[r2SCAN] LaMg2SnN (space group P4/mmm): bare intraband plasma frequency ħω_p = 1.82 eV, minimum unscreened ħω_p over polarizations = 0.97 eV, lowest-energy plasmon = 11.68 eV, percentage of solar radiation absorbed by an opaque slab = 56 %, daylight transmittance of a 10 nm film = 27 %, hyperbolic bandwidth = 0.00 eV
[r2SCAN] Y4Ir7Si6 (space group Im-3m): bare intraband plasma frequency ħω_p = 2.67 eV, lowest-energy plasmon = 18.88 eV, percentage of solar radiation absorbed by an opaque slab = 55 %, daylight transmittance of a 10 nm film = 21 %, avg. Im ε_inter for λ from 800 to 2500 nm = 12
[r2SCAN] SnSc4C2Te (space group P-6m2, hexagonal): bare intraband plasma frequency ħω_p = 3.79 eV, minimum unscreened ħω_p over polarizations = 0.62 eV, lowest-energy plasmon = 16.90 eV, interband absorption onset energy = 0.41 eV, percentage of solar radiation absorbed by an opaque slab = 51 %, daylight transmittance of a 10 nm film = 37 %
[r2SCAN] Cr3Nb2Si (space group R-3m, rhombohedral): bare intraband plasma frequency ħω_p = 3.47 eV, lowest-energy plasmon = 21.36 eV, percentage of solar radiation absorbed by an opaque slab = 37 %, daylight transmittance of a 10 nm film = 14 %, hyperbolic bandwidth = 0.00 eV, avg. Im ε_inter for λ from 800 to 2500 nm = 54